Computed values

crystal & symmetry & case & functional & remark & result \\
\hline
Rh3CoGa4 (110) surface & P4/mmm & 4.2 Å film & PBEsol+DMFT & - & largest lasting moment of a d shell in the paramagnet 1.150 μB; largest instantaneous moment of a d shell 1.669 μB; mass enhancement of the quasiparticles 2.756 \\
RbCo2Se2 & I4/mmm & sulfur-on-selenium substitution, 1 in 10 & PBEsol+DMFT & - & largest lasting moment of a d shell in the paramagnet 0.687 μB; largest instantaneous moment of a d shell 1.589 μB \\
Y3PdIn5 & P-62m & - & PBEsol+DMFT & - & largest lasting moment of a d shell in the paramagnet 0.015 μB; largest instantaneous moment of a d shell 0.738 μB; mass enhancement of the quasiparticles 1.001 \\
FeCo2Pt & P4/mmm & zinc-on-iron substitution, 25% Zn & PBEsol+DMFT & - & largest lasting moment of a d shell in the paramagnet 2.441 μB; largest instantaneous moment of a d shell 2.727 μB \\
manganese aluminum & Pm-3m & tungsten-on-aluminum substitution, 25% W & PBEsol+DMFT & doubtful: the result may owe much to the strain of another method's geometry & largest lasting moment of a d shell in the paramagnet 1.278 μB; largest instantaneous moment of a d shell 2.242 μB \\
Sc4CSe3 & Cmmm & molybdenum-on-scandium substitution (12-fold site), 1 in 16 & PBEsol+DMFT & - & largest lasting moment of a d shell in the paramagnet 0.192 μB; largest instantaneous moment of a d shell 1.692 μB \\
zinc telluride & - & vanadium-on-zinc substitution, 6.25% V & PBEsol+DMFT & - & largest lasting moment of a d shell in the paramagnet 2.953 μB; largest instantaneous moment of a d shell 3.077 μB \\
TaCoNi (100) surface & I4mm & 6.2 Å film & PBEsol+DMFT & - & largest lasting moment of a d shell in the paramagnet 0.585 μB; largest instantaneous moment of a d shell 1.502 μB; mass enhancement of the quasiparticles 1.683 \\
Y2CoNiB2N2 & P-4m2 & neutral missing yttrium atom, 32-atom cell & PBEsol+DMFT & - & largest lasting moment of a d shell in the paramagnet 0.069 μB; largest instantaneous moment of a d shell 1.424 μB \\
Fe3Pd4Co & I4/mmm & - & PBEsol+DMFT & - & largest lasting moment of a d shell in the paramagnet 2.791 μB; largest instantaneous moment of a d shell 2.932 μB \\
Mg4IrNiIn2 & P-6m2 & cadmium-on-magnesium substitution (next to 3 In, 3 Ir, 4 Mg and 1 Ni), 1 in 16 & PBEsol+DMFT & - & largest lasting moment of a d shell in the paramagnet 0.038 μB; largest instantaneous moment of a d shell 0.906 μB \\
RuIrCuAl (110) surface & P4mm & 10.1 Å film & PBEsol+DMFT & - & largest lasting moment of a d shell in the paramagnet 0.219 μB; largest instantaneous moment of a d shell 1.537 μB; mass enhancement of the quasiparticles 1.108 \\
Pt2Ni3Al5 (110) surface & P4/mmm & 8.3 Å film & PBEsol+DMFT & - & largest lasting moment of a d shell in the paramagnet 0.062 μB; largest instantaneous moment of a d shell 0.948 μB; mass enhancement of the quasiparticles 1.137 \\
TiCrAl6 & P4/mmm & - & PBEsol+DMFT & - & largest lasting moment of a d shell in the paramagnet 1.792 μB; largest instantaneous moment of a d shell 2.578 μB \\
NiC4N2H8O4 & C2/m & - & PBEsol+DMFT & - & largest lasting moment of a d shell in the paramagnet 1.855 μB; largest instantaneous moment of a d shell 1.895 μB \\
KNa2CrO4 (100) surface & I-42m & 5.7 Å film & PBEsol+DMFT & - & largest lasting moment of a d shell in the paramagnet 0.950 μB; largest instantaneous moment of a d shell 1.766 μB \\
HfV2Ga4 (101) surface & I4/mmm & 4.0 Å film & PBEsol+DMFT & - & largest lasting moment of a d shell in the paramagnet 0.973 μB; largest instantaneous moment of a d shell 2.112 μB; mass enhancement of the quasiparticles 1.668 \\
Ti4CrAlN2 (11-20) surface & P-6m2 & 4.4 Å film & PBEsol+DMFT & - & largest lasting moment of a d shell in the paramagnet 2.688 μB; largest instantaneous moment of a d shell 3.285 μB \\
MnBe5Te6 & Cm & - & PBEsol+DMFT & - & largest lasting moment of a d shell in the paramagnet 4.798 μB; largest instantaneous moment of a d shell 4.820 μB \\
copper(II) oxide & I4/m & - & PBEsol+DMFT & - & largest lasting moment of a d shell in the paramagnet 0.850 μB; largest instantaneous moment of a d shell 0.941 μB \\
Ba3MnGe2O8 & P-3m1 & - & PBEsol+DMFT & - & largest lasting moment of a d shell in the paramagnet 4.836 μB; largest instantaneous moment of a d shell 4.853 μB \\
CoWP2 & P63/mmc & Ni substituting for Co, 1 in 8 & PBEsol+DMFT & - & largest lasting moment of a d shell in the paramagnet 0.086 μB; largest instantaneous moment of a d shell 1.312 μB \\
Sr2TaNbO6 & P4/mmm & - & PBEsol+DMFT & - & largest lasting moment of a d shell in the paramagnet 0.270 μB; largest instantaneous moment of a d shell 1.546 μB \\
Hf2VS6 & R-3 & nanosheet, 1 layer & PBEsol+DMFT & - & largest lasting moment of a d shell in the paramagnet 1.095 μB; largest instantaneous moment of a d shell 1.889 μB; mass enhancement of the quasiparticles 2.093 \\
NbMoIr3Co3 & Amm2 & - & PBEsol+DMFT & - & largest lasting moment of a d shell in the paramagnet 0.399 μB; largest instantaneous moment of a d shell 1.779 μB; mass enhancement of the quasiparticles 1.550 \\
copper(II) molybdate (110) surface & Cmcm & 14.4 Å film & PBEsol+DMFT & - & largest lasting moment of a d shell in the paramagnet 0.945 μB; largest instantaneous moment of a d shell 1.611 μB \\
ZrNiSi & P4/nmm & - & PBEsol+DMFT & - & largest lasting moment of a d shell in the paramagnet 0.103 μB; largest instantaneous moment of a d shell 1.000 μB \\
LaCo4B & P6/mmm & - & PBEsol+DMFT & - & largest lasting moment of a d shell in the paramagnet 1.129 μB; largest instantaneous moment of a d shell 1.695 μB \\
Hf2Ti3VN6 & Pm & - & PBEsol+DMFT & - & largest lasting moment of a d shell in the paramagnet 2.097 μB; largest instantaneous moment of a d shell 2.513 μB \\
Sr2CuGe2O7 & P-421m & - & PBEsol+DMFT & - & largest lasting moment of a d shell in the paramagnet 0.946 μB; largest instantaneous moment of a d shell 0.978 μB \\
ZrNbO4 & I4_1md & - & PBEsol+DMFT & - & largest lasting moment of a d shell in the paramagnet 0.487 μB; largest instantaneous moment of a d shell 1.478 μB; mass enhancement of the quasiparticles 1.512 \\
Li2MnSnSe4 & I-4 & neutral Se vacancy, 32-atom cell & PBEsol+DMFT & - & largest lasting moment of a d shell in the paramagnet 4.822 μB; largest instantaneous moment of a d shell 4.841 μB \\